BaPbTiSnO6 in Imm2 by revTPSS (remark: doubtful: it includes the strain energy of another functional's geometry) -> energy relative to the composition-weighted average of Pb2TiSnO6 and Ba2TiSnO6 in their I4mm forms 46.55 meV/atom